Calculated properties

crystal & space group & functional & bare plasma frequency ω_pl [eV] & root mean square (RMS) electron velocity on the Fermi surface [×10⁵ m/s] & electrical resistivity times electron MFP [×10⁻¹⁶ Ω m²] & smallest principal plasma frequency [eV] & maximum Drude plasma frequency [eV] & resistivity–mean free path product along the best axis [×10⁻¹⁶ Ω m²] \\
\hline
BaIn₂Ga₂ & #139 & r²SCAN & 3.91 & 8.81 & 29.9 & 2.83 & 4.35 & 24.8 \\
Ti₅ZnGa₄ & #123 & r²SCAN & 3.99 & 4.33 & 14.2 & 2.58 & 4.53 & 10.9 \\
Ca₃Zn₂Sn₄ & #12 & r²SCAN & 2.83 & 6.59 & 42.5 & 1.94 & 3.27 & 33.5 \\
BaMgAg2In & I-4m2 & r²SCAN & 4.77 & 6.64 & 15.5 & 3.65 & 5.24 & 13.0 \\
Pd₃Ag & #139 & r²SCAN & 4.77 & 3.63 & 10.8 & 4.21 & 5.03 & 10.0 \\
Ti₅TaRu₆ & #71 & r²SCAN & 4.35 & 6.62 & 17.8 & 4.08 & 4.54 & 16.1 \\
Fe₅Cu & #65 & r²SCAN & 5.78 & 4.21 & 9.07 & 5.73 & 5.85 & 7.02 \\
BaAu3Sb & Cmcm & r2SCAN+rVV10 & 2.27 & 4.12 & 42.4 & 2.18 & 2.37 & 40.1 \\